Calculated properties

- AcCl3 (P63/m), fixed AcBr3 cell: DFT-PBEsol lowest optical phonon frequency at Γ (imaginary shown as negative) 54.50 cm⁻¹, ε∞ (isotropic average) 3.209, long-wavelength refractive index n∞ averaged over polarisation directions 1.791, Δn (ne − no) 0.094
- α-SnO, -0.75% equibiaxial strain in (001): PBE+D3 lowest optical phonon frequency at Γ (imaginary shown as negative) 104.3 cm⁻¹
- CaMg2Bi2 (P-3m1), -1% [1-100] uniaxial strain: PET-OMat-S (machine-learned potential) lowest optical phonon frequency at Γ (imaginary shown as negative) 52.69 cm⁻¹
- purple plague (AuAl2) (Fm-3m): DFT-PBE lowest optical phonon frequency at Γ (imaginary shown as negative) 218.9 cm⁻¹
- Sc4AlN5 (I4/mmm), at p = 10 GPa: DFT-r2SCAN lowest optical phonon frequency at Γ (imaginary shown as negative) 84.57 cm⁻¹
- S (P3121): DFT-PBEsol lowest optical phonon frequency at Γ (imaginary shown as negative) 112.1 cm⁻¹
- AgCuAl2 (P-6m2): EAM (force field) (remark: doubtful: it relaxed to a cell whose proportions differ from the given one's by over 8%) lowest optical phonon frequency at Γ (imaginary shown as negative) 54.37 cm⁻¹
- 1T-HfS2 (P-3m1), -1% biaxial strain in the (0001) plane: PBE+D3(BJ) lowest optical phonon frequency at Γ (imaginary shown as negative) 153.2 cm⁻¹, ε∞ (isotropic average) 9.382, long-wavelength refractive index n∞ averaged over polarisation directions 3.063; vs lab value: unstrained HfS2 (CdI2 type, P-3m1): electronic permittivity 5.3 (in the basal plane, 298 K, infrared reflectance); unstrained HfS2 (P-3m1): refractive index 2.49